Computed values

Task: estimate the rev-vdW-DF2 result for CH2CHCO_ads on nickel (111).
Answer: minimum adsorbate–surface C–Ni distance 1.92 Å, minimum adsorbate–surface O–Ni distance 1.97 Å, longest C-H bond length in the adsorbate 1.14 Å, C–C bond length in the adsorbate 1.45 Å and C–O bond length in the adsorbate 1.29 Å